amorphous SiO2 with 1.4 free OH per nm², etch step (*O)2Si(OH)2 + H2O(g) → (*O)Si(OH)3 + *OH (H2O breaking the Si-O back bond, with a neighbouring group of the surface as the proton's relay; once the site has reacted with 1 H2O), at the Si that starts bonded to O at 1.61, O at 1.62, O at 1.63 and O at 1.63 Å, whose 1.63 Å bond breaks, 1.45 nm² cell; HSE06-D3(BJ)//r²SCAN+rVV10 with a ωB97M-V cluster correction (remark: r2SCAN+rVV10 missed its lab check on barriers; one patch of a glass that a learned potential made; one site of one small amorphous model; the surface is metastable, as it has a lower form); energy barrier from the adsorbed reactants to the transition state 2.67 eV; transition state energy ETS referenced to the free reactants 2.09 eV; energy barrier for the reverse reaction 2.25 eV
hydrogenated amorphous silicon (a-Si:H) containing 10% hydrogen (H12Si108 supercell), reaction Si-H + HBr → Si-Br + H2 of one molecule with one Si-H bond, for a typical Si–H bond of 1.5 Å, d(Si–H) = 1.50 Å and d(Si–Si) = 2.33, 2.35, 2.48 Å at the attacked Si, departing H coordinated to 1 Si; PBE0-D3(BJ) on r²SCAN+rVV10 geometries (remark: barely checked against measurements; a learned potential made the glass; probably about 0.2 eV too low, to judge by coupled cluster on molecules); activation energy relative to the molecule's lowest-energy state next to the bond 0.07 eV
Ru(10-10) with a terrace F density of 1.1 per nm², etch step *RuO + *F → RuOF(g) (the Ru is an adatom, and takes F from the terrace), 0.92 nm² supercell; RPBE//r²SCAN+rVV10 (remark: not checked against measurements; its electronic state is in doubt; r2SCAN+rVV10's magnetism here may be an artefact); energy barrier 0.40 eV
H/Si(110) at a coverage of one H on every top-layer Si atom, etch step H2O2(g) → H2O (near the surface, with no covalent bond to it) + O (on the site's own Si and its neighbour Si), with the surface's Si-Si (the named bond) parted (the first reaction of H2O2 near the Si-Si chain bond of (*Si)(*SiH)Si(OH)2; once the site has reacted with 1 H2O), cell area 1.25 nm²; HSE06-D3(BJ)//r²SCAN+rVV10 (remark: r2SCAN+rVV10 missed its lab check on barriers; another bond may react more easily); energy barrier from the adsorbed reactants to the transition state 1.07 eV; transition state energy ETS referenced to the free reactants 0.53 eV; energy barrier for the reverse reaction 5.95 eV
hydroxylated α-Al2O3 (0001) with a bridging OH density of 15.3 nm⁻², reaction O-H* + O-Y(OH)2* → (O)2Y(OH)* + H2O (condensation; following O-H* + YCp3 → O-Y(C5H5)2* + CpH and then O-Y(C5H5)2* + H2O → O-Y(C5H5)(OH)* + CpH and then O-Y(C5H5)(OH)* + H2O → O-Y(OH)2* + CpH; the grafted Y is bonded to one O and two OH of the surface), cell area 1.37 nm²; RPBE//r²SCAN+rVV10 (remark: not checked against measurements); Ea 0.67 eV; reverse barrier from the adsorbed products 0.04 eV; overall activation energy (maximum energy increase from any state to any later state, including desorption) 0.98 eV
Ge(001)-(2×1):H surface, apart from the reacting sites, reaction SnH3* + H* → SnH2* + H2(g) (elimination from an adsorbed fragment; the group's H leaves with the other site's H) at the two atoms of one dimer (Ge-SnH3 and Ge-H), 2.56 nm² supercell; RPBE//r²SCAN+rVV10 (remark: not checked against measurements); activation energy Ea 1.32 eV
anatase TiO2(101), bare, reaction SiH2Cl2 → SiH2Cl* + Cl* (dissociative adsorption), cell area 1.16 nm²; r²SCAN+rVV10 (remark: this method missed its lab check on barriers; other bonds change too); Ea (from the adsorbed state) 0.32 eV; transition state energy ETS referenced to the non-interacting reactants -0.43 eV; reverse activation barrier from an intermediate 1.12 eV; largest energy rise from any state to any later state along the reaction coordinate 0.32 eV
clean (110) surface of W, reaction OH* → O* + H* (ligand's decomposition on a metal; following H2O → OH* + H), 1.13 nm² supercell; rev-vdW-DF2//r²SCAN+rVV10 (remark: not checked against measurements); activation energy Ea 0.55 eV; activation energy for the back reaction 1.77 eV